Calculated properties

Li5ThO5 [C2/m] by DFT-r2SCAN => plasma energy 1.49 eV, rms band velocity at the Fermi level 2.08 ×10⁵ m/s, λ × ρ0 59.3 ×10⁻¹⁶ Ω m², lowest Drude plasma frequency 0.60 eV, largest principal plasma frequency 2.33 eV, electrical resistivity times electron mean free path (ρ·λ) for transport along the best axis 32.2 ×10⁻¹⁶ Ω m²
Cs3 Dy1 S6 Y2 [C2/m] by r²SCAN+rVV10 shifted to the HSE06 gap (remark: 4f levels left out) => direct-transition absorption onset at α = 1 × 10⁴ cm⁻¹ 3.63 eV, calculated offset of the absorption onset above the band gap 0.59 eV, direct-transition absorption onset at α = 10 × 10⁴ cm⁻¹ 3.79 eV, direct absorption coefficient at 589 nm 0.00 per μm, η_max of an ideal 0.5 μm thick solar cell (direct transitions only) 0.7 %
C11H14O8 [P21] by r²SCAN+rVV10 shifted to the HSE06 gap => RI (long-wavelength limit) 1.55, clamped-ion dielectric permittivity ε(∞) 2.41, real part of the complex refractive index at 589 nm 1.56, Δn(λ → ∞) 0.085, birefringence at a wavelength of 589 nm 0.091, Abbe number 62
UCrB4 [Pbam] by DFT-r2SCAN => Vzz(Cr) 3.34 ×10²¹ V/m², EFG asymmetry parameter η at the Cr site 0.25, magnitude of e²qQ/h at the Cr site 12.1 MHz, highest NQR transition frequency for Cr 6.12 MHz
Al1 Pd4 Sb1 [Pnma] by DFT-r2SCAN => palladium 4d occupation number per atom 9.4, centre of gravity of the occupied Pd 4d states with respect to the Fermi energy -3.30 eV, aluminum 3p occupation number per atom 2.1, centre of gravity of the occupied Al 3p states with respect to the Fermi energy -3.81 eV, antimony 5s occupation number per atom 1.6, centre of gravity of the occupied Sb 5s states with respect to the Fermi energy -10.21 eV
O24 Sb3 V7 [P1] by r²SCAN+U shifted to the HSE06 gap => index of refraction at 589 nm for light polarized 53° from the c-axis 2.06, 589 nm refractive index along an indicatrix axis inclined at 26° to b 2.07, real part of the refractive index at 589 nm with the electric field 23° off the a axis 2.08
Cr1 K1 Te3 Zn1 [P21/m] by r²SCAN+rVV10 => magnitude of the Cr spin magnetic moment with spin-orbit coupling 3.22 μ_B, total spin moment (SOC included) 3.01 μB per formula unit
C20H32CoN10O8 [P-1] by r²SCAN+rVV10 => magnetic moment per atom 0.04 μB/atom